β-NaFeO2-type LiGaS2(010) surface / r²SCAN / surface energy: 0.53 J/m2
La2ZrO5 [Pnma] / TASK / computed excess of the least direct gap over the band gap in TASK: 0.20 eV
Ba3In2O5Cl2 [I4/mmm], atoms: as cut, against: CdTe / G0W0 from r2SCAN / computed band gap by G0W0: 3.51 eV
PbMgF6 [R-3] / r²SCAN / bulk modulus: 24 GPa